Task: estimate the r2SCAN meta-GGA result for a neutral C vacancy (site 1 of 2) in Hf6ZrTiC2N6 (Pm) (32-atom cell, from the pure elements) (remark: doubtful: it includes the strain energy of another functional's geometry).
Answer: defect formation energy 2.4 eV

Q: What does rev-vdW-DF2 give for a neutral Se-on-Bi antisite in SnBiSbSe4 (R3m) (28-atom cell, from the pure elements)?
A: The defect formation energy is 1.5 eV.

Task: estimate the GGA-PBE result for a neutral oxygen monovacancy (V_O) (site 4 of 4) in ordered Ge0.5Si0.5O2 (P21) (relative to the pure elements, supercell of 24 atoms) (remark: doubtful: it includes the strain energy of another functional's geometry).
Answer: defect formation energy 3.5 eV

Task: estimate the PBE+D3 result for a neutral potassium-on-cesium antisite (K_Cs) in CsKH2F4 (I422) (biaxially strained by -1.5% in the (001) plane, supercell of 32 atoms, pure-element chemical potentials) (remark: doubtful: it includes the strain energy of another functional's geometry).
Answer: defect formation energy -0.5 eV

Q: What does PET-MAD-S 1.6 (machine-learned potential) give for a neutral niobium monovacancy (V_Nb) in Hf2ZrNbN4 (Cmmm) (relative to the pure elements, supercell of 32 atoms)?
A: The defect formation energy is 0.5 eV.

Task: estimate the GGA-PBEsol result for a neutral phosphorus-on-aluminum antisite (P_Al) (next to 1 As and 3 P) in ordered AlP0.5As0.5 (R3m) (relative to the pure elements, supercell of 28 atoms).
Answer: defect formation energy 2.8 eV

Q: What does MACE-MPA-0 (machine-learned potential) give for a neutral O vacancy (site 6 of 6) in SnSiGeO6 (P1) (27-atom cell, from the pure elements)?
A: The defect formation energy is 4.1 eV.

Task: estimate the rev-vdW-DF2 result for neutral interstitial tungsten (W_i) in WMoSe2Te2 (P3m1) (biaxially strained by +2.25% in the (0001) plane, supercell of 24 atoms, pure-element chemical potentials).
Answer: defect formation energy 4.3 eV

Q: What does DFT-LDA give for neutral hydrogen in an interstitial position (H_i) in BaSrTiSnO6 (Pmm2) (relative to the pure elements, supercell of 30 atoms)?
A: The defect formation energy is 1.3 eV.

Q: What does PBE+D4 give for neutral oxygen in an interstitial position (O_i) in trigonal Te (relative to the pure elements, supercell of 27 atoms) (remark: doubtful)?
A: The defect formation energy is -0.4 eV.

Q: What does GGA-PBE give for a neutral silicon-on-germanium antisite (Si_Ge) (site 2 of 2) in ordered Ge0.2Si0.8 (R3m) (40-atom host supercell, Si-rich regime) (remark: doubtful: it includes the strain energy of another functional's geometry)?
A: The defect formation energy is 0.0 eV.

Task: estimate the GGA-PBE result for a neutral silicon monovacancy (V_Si) (next to 4 Si) in ordered Ge0.125Si0.875 (P-43m) (32-atom host supercell, Ge-rich regime).
Answer: defect formation energy 3.5 eV

Task: estimate the GGA-PBE result for a neutral iodine monovacancy (V_I) in Tl3Cl2I (P-6m2) (relative to the pure elements, supercell of 24 atoms).
Answer: defect formation energy 2.6 eV

Q: What does PET-MAD-S 1.6 (machine-learned potential) give for a neutral molybdenum-on-sulfur antisite (Mo_S) (3-fold site) in MoS3 (Imma) (32-atom host supercell, Mo-rich regime)?
A: The defect formation energy is 0.6 eV.

Task: estimate the GGA-PBEsol result for a neutral aluminum-on-arsenic antisite (Al_As) (site 6 of 6) in In2Ga3AlAs6 (P1) (relative to the pure elements, supercell of 24 atoms) (remark: doubtful).
Answer: defect formation energy 2.8 eV

Q: What does r²SCAN+rVV10 give for a neutral phosphorus monovacancy (V_P) in Cs3P2Cl9 (P-3m1) (relative to the pure elements, supercell of 28 atoms) (remark: doubtful: it includes the strain energy of another functional's geometry)?
A: The defect formation energy is 3.0 eV.

Task: estimate the r2SCAN meta-GGA result for a neutral lead-on-tellurium antisite (Pb_Te) in PbCdSeTe (R3m) (relative to the pure elements, supercell of 28 atoms).
Answer: defect formation energy 2.2 eV

Q: What does r2SCAN meta-GGA give for a neutral C-on-N antisite (site 2 of 2) in Ti5CN4 (C2/m) (30-atom cell, from the pure elements)?
A: The defect formation energy is 1.7 eV.

Task: estimate the DFT-LDA result for neutral interstitial hafnium (Hf_i) in Hf2Pt2S7Se (P1) (relative to the pure elements, supercell of 24 atoms) (remark: doubtful: it includes the strain energy of another functional's geometry).
Answer: defect formation energy -2.6 eV

Q: What does DFT-LDA give for neutral copper in an interstitial position (Cu_i) in ordered WS1.5Te0.5 (P3m1) (relative to the pure elements, supercell of 24 atoms) (remark: doubtful: it includes the strain energy of another functional's geometry)?
A: The defect formation energy is 1.8 eV.

Task: estimate the GGA-PBE result for a neutral zinc monovacancy (V_Zn) (site 1 of 3) in ordered Cd0.25Zn0.75S (P3m1) (relative to the pure elements, supercell of 32 atoms) (remark: doubtful).
Answer: defect formation energy 3.9 eV

Task: estimate the DFT-LDA result for neutral interstitial sulfur (S_i) in CoSbS (P213) (relative to the pure elements, supercell of 24 atoms) (remark: doubtful: it includes the strain energy of another functional's geometry).
Answer: defect formation energy 2.1 eV

Q: What does PET-OMat-S (machine-learned potential) give for a neutral nitrogen monovacancy (V_N) in Ti3CN2 (P-3m1) (relative to the pure elements, supercell of 24 atoms)?
A: The defect formation energy is 2.7 eV.

Task: estimate the MACE-MPA-0 (machine-learned potential) result for a neutral aluminum monovacancy (V_Al) in Zr10Al6O (P-31m) (relative to the pure elements, supercell of 34 atoms).
Answer: defect formation energy 2.2 eV